Computed values

When WKTe<sub>2</sub> (P-1) is calculated with r²SCAN+rVV10, the shear modulus of elasticity is 30 GPa and the modulus of elasticity is 75 GPa.
We ran r²SCAN on Sc<sub>15</sub>CmO<sub>24</sub> (R-3) and found that its shear modulus of elasticity is 83 GPa and its modulus of elasticity is 215 GPa.
When Al<sub>2</sub>Ir<sub>2</sub>Ca (I4/mmm) is calculated with r²SCAN, the shear modulus of elasticity is 44 GPa and the modulus of elasticity is 119 GPa.
We ran r²SCAN+rVV10 on Hf<sub>9</sub>Bi<sub>12</sub>Te<sub>16</sub> (P-3) and found that its shear modulus of elasticity is 10 GPa and its modulus of elasticity is 28 GPa.
We ran r²SCAN+rVV10 on Al<sub>8</sub>O<sub>7</sub>Cl<sub>8</sub> (Cmm2) and found that its shear modulus of elasticity is 34 GPa and its modulus of elasticity is 82 GPa.
When Ba<sub>3</sub>RaO<sub>4</sub> (Pm-3m) is calculated with LDA, the shear modulus of elasticity is 38 GPa and the modulus of elasticity is 99 GPa.
We ran r²SCAN on Ti<sub>4</sub>Hf<sub>4</sub>ScN<sub>11</sub> (P-1) and found that its shear modulus of elasticity is 146 GPa and its modulus of elasticity is 356 GPa.
When MnLi<sub>17</sub>N<sub>6</sub> (Immm) is calculated with r²SCAN, the shear modulus of elasticity is 39 GPa and the modulus of elasticity is 96 GPa.